spinel zinc indate [Fd-3m]
functional: DFT-PBE
cell volume per atom: 13.3 Å^3/atom

GeSb2SeTe3 [R3m], sheet, 1L nanosheet
functional: rev-vdW-DF2
remark: doubtful: the k-points may have missed a band edge, or a crossing of bands
electron band mass: 0.10 m_e